orthorhombic CN4Si2 (Aea2, no. 41), Bi substitutional on Si / r²SCAN with HSE06 band edges + a polaron self-interaction correction (remark: this method missed its lab check on levels) / 0–0 transition energy for electron capture starting from charge state 0: 3.75 eV / E_rel (e⁻ capture at q = 0): 0.77 eV / mean phonon energy ħω for electron capture at q = 0: 91 meV / lower limit on the Huang–Rhys factor for electron capture by a center of charge 0: 8.5 / classical activation energy for non-radiative electron capture by a centre of charge 0: 2.89 eV / emission FWHM at 300 K for electron capture in charge state 0: 0.64 eV
cubic Al3InP4 (P-43m, no. 215), Bi substitutional on In, an ordered alloy / DD-RSH-CAM / zero-phonon line for hole capture in charge state 0: 1.40 eV / Franck–Condon shift for hole capture at charge 0: 0.16 eV / average phonon energy ⟨ħω⟩ for hole trapping at a defect of charge 0: 43 meV / S (Huang–Rhys, lower bound) for h⁺ capture at q = 0: 3.8 / classical activation energy for non-radiative capture of a hole by the defect with charge 0: 2.34 eV / emission peak energy for radiative hole capture in charge state 0: 1.23 eV
monoclinic Al7GaN8 (Cm, no. 8), vanadium substitutional on Ga, an ordered alloy / r²SCAN with HSE06 band edges (remark: this method missed its lab check on levels) / 0–0 transition energy for electron capture starting from charge state +1: 2.67 eV / E_rel (e⁻ capture at q = +1): 0.72 eV / mean phonon energy ħω for electron capture at q = +1: 92 meV / lower limit on the Huang–Rhys factor for electron capture by a center of charge +1: 7.9 / classical activation energy for non-radiative electron capture by a centre of charge +1: 1.31 eV / emission FWHM at 300 K for electron capture in charge state +1: 0.62 eV
MgAl2O4 spinel (Fd-3m), Pt on Mg's site / hybrid DFT (HSE06) / 0–0 transition energy for electron capture starting from charge state +1: 4.28 eV / E_rel (e⁻ capture at q = +1): 1.07 eV / mean phonon energy ħω for electron capture at q = +1: 90 meV / lower limit on the Huang–Rhys factor for electron capture by a center of charge +1: 12.0 / classical activation energy for non-radiative electron capture by a centre of charge +1: 2.40 eV / luminescence band maximum for radiative capture of an electron by the defect with charge +1: 3.21 eV
rhombohedral Bi3SbTe6 (R-3m, no. 166), Ru interstitial, an ordered alloy / r²SCAN+rVV10 with HSE06 band edges (remark: a lower state may be missing; a charge may not be stable; this method missed its lab check on levels) / zero-phonon line for hole capture in charge state +1: 0.36 eV / Franck–Condon shift for hole capture at charge +1: 0.06 eV / full width at half maximum of the emission band at 300 K for hole capture at charge +1: 0.14 eV
Mg3CdTe4 (P-43m), Pb on Cd's site, an ordered alloy / hybrid DFT (HSE06) / 0–0 transition energy for electron capture starting from charge state +1: 1.98 eV / E_rel (e⁻ capture at q = +1): 0.31 eV / mean phonon energy ħω for electron capture at q = +1: 22 meV / lower limit on the Huang–Rhys factor for electron capture by a center of charge +1: 13.8 / classical activation energy for non-radiative electron capture by a centre of charge +1: 2.25 eV / luminescence band maximum for radiative capture of an electron by the defect with charge +1: 1.67 eV